{"formula": "BiCsF4", "sg": "#5", "xc": "SCAN+rVV10", "remark": "doubtful", "hole conductivity effective mass (directional harmonic mean) [m_0]": 2.422}
{"formula": "Al6MoO12", "sg": "#148", "xc": "r2SCAN", "remark": "doubtful", "hole conductivity effective mass (directional harmonic mean) [m_0]": 1.022}
{"formula": "Cs3Cl2Br", "sg": "P-6m2", "case": "-0.8% uniaxial strain along [0001]", "xc": "LDA", "remark": "doubtful", "hole conductivity effective mass (directional harmonic mean) [m_0]": 3.615}
{"formula": "Cl4Cu2Mg", "sg": "#39", "case": "at 1 GPa", "xc": "r2SCAN", "remark": "doubtful: this method may have relaxed the cell to another structure than the given one", "hole conductivity effective mass (directional harmonic mean) [m_0]": 1.808}
{"formula": "LuO6SbZn2", "sg": "#146", "xc": "optB88-vdW", "hole conductivity effective mass (directional harmonic mean) [m_0]": 2.536}
{"formula": "C38H52N2Te2", "sg": "P-1", "xc": "rVV10", "remark": "doubtful: the cell isn't fully relaxed", "hole conductivity effective mass (directional harmonic mean) [m_0]": 2.530}
{"formula": "KTlO", "sg": "C2/m", "case": "-1.2% uniaxial strain along [010]", "xc": "TASK", "hole conductivity effective mass (directional harmonic mean) [m_0]": 1.762}
{"formula": "C9H7N3OS", "sg": "#2", "xc": "r²SCAN+D3(BJ)", "hole conductivity effective mass (directional harmonic mean) [m_0]": 4.168}
{"formula": "CdLi2STe", "sg": "#156", "case": "+4.5% biaxial strain in the (0001) plane, other dimensions held", "xc": "PBEsol", "hole conductivity effective mass (directional harmonic mean) [m_0]": 0.359, "energy relative to the unstrained structure [meV per atom]": 21.50, "direction-averaged in-plane stress σip (positive for tension) [GPa]": 3.231}
{"formula": "Ag3NO3Se", "sg": "#161", "xc": "vdW-DF3-opt1", "hole conductivity effective mass (directional harmonic mean) [m_0]": 1.551}
{"formula": "Pt2S3Se3Sn", "sg": "#156", "xc": "r²SCAN+D3(BJ)-ATM", "hole conductivity effective mass (directional harmonic mean) [m_0]": 1.393}
{"formula": "N", "sg": "#71", "xc": "LDA", "remark": "doubtful", "hole conductivity effective mass (directional harmonic mean) [m_0]": 5.228}